formula & space group & functional & result \\
\hline
O6Ru2Yb & P-31m, No. 162 & DFT-r2SCAN & effective mass of electrons in the (001) plane 4.3 mₑ; electron effective mass along c 8.1 mₑ \\
Mn3Si2V3 & R32, No. 155 & DFT-r2SCAN & absorptive part ε2 of the interband dielectric function averaged from 800 to 2500 nm 39 \\
Sr2UN3 & Fddd & r²SCAN shifted to the HSE06 gap & computed E_onset − Eg 0.05 eV; photon energy hν at the 10 per micron onset of direct absorption 3.71 eV; α_direct at λ = 589 nm 0.00 per μm; theoretical maximum power conversion efficiency of a 0.5 μm thick solar cell from direct absorption 16.7 % \\
C12H16O2 & P2_1/c, No. 14 & r²SCAN+rVV10 & hole mass 14° off [10−1] 3.6 mₑ; hole mass 17° off [101] 9.8 mₑ; mh* (∥ b) 17 mₑ \\